| crystal | space group | system | method | total spin population on the F atoms [electrons] | total spin population on the Hf atoms [electrons] | total spin population on the O atoms [electrons] | total spin population on the Si atoms [electrons] |
|---|---|---|---|---|---|---|---|
| monoclinic HfO2 | P21/c | F on O's site next to Si on Hf's site, charge 0, spin 1/2, on the O site with 3 Hf at a mean 2.08 Å, about C1 symmetry | hybrid DFT (HSE06) | 0.05 | 0.04 | 0.31 | 0.60 |